compound  symmetry  method  remark  E_f [eV per atom]
tetragonal YPt2Si2  I4/mmm, No. 139  DFT-LDA  -  -1.1
cubic LaRhTe  F-43m, No. 216  HSE06 hybrid DFT  doubtful: it includes the strain energy of another functional's geometry  -1.4
hexagonal LiZrNO  P-6m2, No. 187  RPA@r2SCAN  -  -2.2
monoclinic ordered TiSi0.5Ge1.5  C2, No. 5  vdW-DF3-opt2  doubtful: it includes the strain energy of another functional's geometry  -0.5
orthorhombic ordered VTa0.5Nb0.5C2  Pmm2, No. 25  GGA-PBEsol  -  -0.6
monoclinic Sr3In2As4  C2/m, No. 12  r2SCAN+D3(BJ)  -  -1.0
InGa3PAs3  Amm2  r2SCAN meta-GGA  -  -0.4
Hf2InS  R3m  PET-MAD-S 1.6 (machine-learned potential)  -  -0.9
orthorhombic ordered Mg0.25Zn0.75S0.25Te0.75  Pmm2, No. 25  WC  doubtful: it includes the strain energy of another functional's geometry  -0.5
In2Ga3As3Sb2  R3m  PET-OMat-S (machine-learned potential)  -  -0.2
monoclinic Lu3Bi2SbO6  C2/m, No. 12  r2SCAN meta-GGA  -  -2.5
cubic MgZrNi2  Fm-3m, No. 225  GGA-PBEsol  -  -0.3